Simulation summary

Calculations on sodium tetratitanate (C2/m) with r2SCAN yield a low-frequency dielectric constant of 24.0.